First-principles data

Task: estimate the r²SCAN+rVV10 result for a film of Ra(110) on cubic TaN(100).
Answer: work of separation 1.01 J/m², shortest distance across 2.85 Å and contact potential -0.678 eV